| Compound | Symmetry | System | Theory | Result | measured |
|---|---|---|---|---|---|
| potassium sodium iron oxide (K2Na4Fe2O5) | P42/mnm, No. 136 | neutral oxygen monovacancy, O-rich | r2SCAN+U | E_f 4.50 eV | - |
| Au-Cd compound AuCd3 | P63cm, No. 185 | - | r2SCAN+rVV10 | crystallographic density Dx 10.88 g cm⁻³; energy relative to competing phases -22 meV per atom; E_coh 2.11 eV/atom; D(EF) 0.20 per eV per atom | density 10.88 g/cm³ (Cu3P type, X-ray density, X-ray diffraction) |
| La-Ni-Al compound LaNi2Al5 | Immm, No. 71 | (121) surface, no spin | DFT-r2SCAN | electron work function 4.11 eV | - |
| barium iron niobium oxide (Ba2FeNbO6) | Fm-3m, No. 225 | (110) surface | DFT-r2SCAN | E_vac − E_VBM 5.74 eV | - |
| zirconium nickel germanide (ZrNi4Ge2) | P42/mnm, No. 136 | - | DFT-r2SCAN | shear elastic modulus 75 GPa; modulus of elasticity 199 GPa | - |
| Zr5Sb3O | P63/mcm | compare: mixture | BEEF-vdW | DFT formation energy E_form (BEEF-vdW) -1.063 eV/atom; σ(ΔEf) over the BEEF-vdW ensemble 0.144 eV/atom; spread of ΔE = E − E(competing-phase mixture) 19 meV per atom; ensemble fraction with E < E(competing-phase mixture) 0.00 % | - |
| Ti2Nb2C3N | R-3m, No. 166 | - | DFT-r2SCAN | magnetic moment 0.00 μB/atom | - |
| AuZnAl | F-43m | - | DFT-r2SCAN | formation enthalpy -0.31 eV/atom | - |